Computed values

When an AlInZr2(110) slab (Pmmm) (7.5 Å film) is calculated with r²SCAN, the E_surf is 1.46 J/m². When In3Ir (Cmcm) is calculated with HSE (remark: doubtful: it includes the strain energy of another functional's geometry), the enthalpy of formation is -0.26 eV/atom. We ran PET-OMat-S (machine-learned potential) on InSY3 (Cmcm) and found that its Hill shear modulus is 31.15 GPa, its Young's modulus (Voigt–Reuss–Hill average) is 80.22 GPa, its ν_VRH is 0.288, its longitudinal wave velocity of the polycrystalline aggregate is 4.492 km s⁻¹, its aggregate shear-wave velocity V_S is 2.452 km s⁻¹ and its Debye temperature from elastic wave velocities is 273.0 K. When a two-dimensional (2D) nanosheet of mercury dibromide (P-3m1) (1 layer) is calculated with HSE06+D3, the electron affinity (EA) is 4.54 eV. When an Au4Zn(10-11) slab (R-3m) (5.0 Å film) is calculated with r²SCAN, the computed E_gap is 0.00 eV. When Ni2SbSn (P-6m2) is calculated with PBEsol+DMFT, the largest persistent d-electron local moment in the paramagnet is 0.065 μ_B, the maximum short-time (τ = 0) d-shell moment is 0.965 μ_B and the QP mass enhancement is 1.226. We ran r²SCAN on silver replacing gold (Ag_{Au}) (site 1 of 2) in Au3V (I4/mmm) (1 in 24) and found that its substitution energy is 0.22 eV. We ran r2SCAN+SOC on a C4Nb3W(11-20) slab (R-3m) (7.8 Å film) and found that its WF is 3.94 eV. We ran MACE-MPA-0 (machine-learned potential) on a BPd2(001) slab (Pnnm) (6.2 Å film) and found that its E_surf is 1.77 J/m². We ran r2SCAN+D3(BJ)-ATM on Ag3AuS2 (Ibam) (remark: doubtful: it relaxed to a cell whose proportions differ from the given one's by over 8%) and found that its electron effective mass is 0.25 mₑ. We ran r²SCAN on Cu substituting for Zn (site 2 of 2) in CdHgZn2Se4 (P1) (1 in 8) and found that its substitution energy is 1.72 eV. When AsCsZn (P4/nmm) is calculated with PET-OMAD-S (machine-learned potential), the single-crystal elastic constant C44 is 23.22 GPa, the ν_VRH is 0.192, the longitudinal wave velocity of the polycrystalline aggregate is 3.078 km s⁻¹, the aggregate shear-wave velocity V_S is 1.901 km s⁻¹ and the Debye temperature from elastic wave velocities is 207.2 K. We ran r²SCAN on a neutral zirconium vacancy (V_{Zr}) in O5Y2Zr (C2/c) (32-atom cell, from the pure elements) (remark: doubtful: the cell, or its vacuum, may be too small for this result) and found that its formation energy is 16.25 eV. When a (001)-oriented film of cerous sulfide (about 8 Å thick) is calculated with GGA-PBEsol, the density of electronic states g(E) within roughly 0.2 eV on either side of the Fermi level is 2.909 states/eV per atom, the spin polarization ratio near the Fermi energy is 93.74 % and the highest spin magnetic moment among all atomic sites is 0.866 μ_B. We ran r2SCAN+SOC on a GaInTe3(010) slab (Cc) (19.2 Å film) and found that its electron affinity (EA) is 4.25 eV. We ran HSE on a neutral Cu-on-Pt antisite in PtCu2Al (I-4m2) (32-atom cell, from the pure elements) (remark: doubtful: it includes the strain energy of another functional's geometry) and found that its formation energy is 1.49 eV. When neutral antisite platinum on the sulfur sublattice (Pt_{S}) in Pt2S2Se4Sn (C2/m) (27-atom cell, from the pure elements) is calculated with MACE-MPA-0 (machine-learned potential) (remark: doubtful: it includes the strain energy of another functional's geometry), the formation energy is 1.23 eV. We ran r2SCAN+D3(BJ)-ATM on indium replacing vanadium (In_{V}) (site 2 of 2) in S8SnTaV2 (P2/m) (1 in 4) (remark: doubtful: it includes the strain energy of another functional's geometry) and found that its substitution energy is 1.83 eV. We ran PET-MAD-S 1.6+D3(BJ) (machine-learned potential) on AlF2GaS2 (Pm) and found that its formation energy referenced to the P3m1 phases of GaSF and AlSF is -1.540 meV atom⁻¹. When a neutral antimony vacancy (V_{Sb}) in Pd9Sb2Ta (P4/mmm) (24-atom cell, from the pure elements) is calculated with r²SCAN, the formation energy is 1.51 eV. When an Ag2GeHgS3Se(010) slab (Cm) (7.9 Å film) is calculated with r2SCAN+SOC (remark: doubtful: it includes the strain energy of another functional's geometry), the E_surf is 0.31 J/m². When neutral antisite selenium on the tin sublattice (Se_{Sn}) (site 2 of 3) in PtS4Se4Sn3 (P1) (24-atom cell) is calculated with r2SCAN+D3(BJ), the average nearest-neighbor outward relaxation at the defect site is -0.012 Å and the displacement d_max of the most displaced host atom is 0.079 Å. We ran r²SCAN on a neutral helium interstitial (He_{i}) in CSi5 (P2/m) (24-atom cell) and found that its displacement d_max of the most displaced host atom is 0.086 Å. We ran HSE on a GeLaNi2Sb(110) slab (P4/nmm) (4.3 Å film) and found that its computed E_gap is 0.00 eV.